compound, method, remark, out-of-plane migration barrier through the layer from the landing site [eV]
"one Ca atom on suspended single-layer 1H-MoS2 with two adjacent S2 double vacancies, each an empty column", HSE06+rVV10 on r2SCAN+rVV10 geometries, not checked against measurements; assumes that the spin changes freely, 3.52